HfIr2Mg (space group Fm-3m, No. 225) by DFT-PBEsol → net moment 0.00 μB/atom
K2O6UZr (space group Fm-3m, No. 225) by DFT-PBEsol → net moment 0.00 μB/atom
AlBe3CuPd (space group R3m, No. 160) by DFT-r2SCAN → net moment 0.00 μB/atom
Ca4F3LiN2 (space group C2/m, No. 12) by DFT-r2SCAN → net moment 0.00 μB/atom
AsHfI (space group P3m1, No. 156) by r2SCAN+D4 → net moment 0.00 μB/atom
Bi2O2Te (bismuth oxytelluride) (space group I4/mmm, No. 139) by rev-vdW-DF2 → net moment 0.00 μB/atom
K2HF (space group P4/mmm) by r2SCAN+rVV10 → net moment 0.00 μB/atom
O6UV2 (space group P-31m, No. 162) by r2SCAN+U → net moment 0.44 μB/atom
BaSi2Zn2 (space group I4/mmm, No. 139) by DFT-r2SCAN → net moment 0.00 μB/atom
Cu2NaS2 (space group R3m, No. 160) by DFT-r2SCAN → net moment 0.00 μB/atom
ErSCl (space group Pmmn) by r2SCAN+rVV10 (remark: 4f moments left out) → net moment 0.00 μB/atom
SnTeTh (space group P4/nmm, No. 129) by DFT-r2SCAN → net moment 0.00 μB/atom
F4GaLi (space group P21/c, No. 14) by DFT-r2SCAN → net moment 0.00 μB/atom
Cs2O3Pb2 (space group R-3m, No. 166) by r2SCAN+rVV10 → net moment 0.00 μB/atom
S4SbTl2Y (space group P2/c, No. 13) by DFT-r2SCAN → net moment 0.00 μB/atom
AlReSi (space group P4/mmm, No. 123) by DFT-PBE → net moment 0.00 μB/atom
ordered TaPdGa0.5Al0.5 (space group P-4m2, No. 115) by DFT-HSE06 → net moment 0.00 μB/atom
Br3In2Tl (space group Cmcm, No. 63) by optB86b-vdW → net moment 0.00 μB/atom
Bi3TeI (space group R3m) by r2SCAN+rVV10 → net moment 0.00 μB/atom
F6Gd3N (space group Imm2, No. 44) by DFT-r2SCAN (remark: the magnetic order is undecided) → net moment 0.70 μB/atom
Cs2AgSbBr6 double perovskite (space group Fm-3m) by r2SCAN+rVV10 → net moment 0.00 μB/atom
Sn2O3 (tin sesquioxide) (space group R-3, No. 148) by DFT-r2SCAN → net moment 0.00 μB/atom
KNa2O4P (space group I-42m, No. 121) by DFT-r2SCAN → net moment 0.00 μB/atom
GeLiPt2 (space group Fm-3m, No. 225) by DFT-r2SCAN → net moment 0.00 μB/atom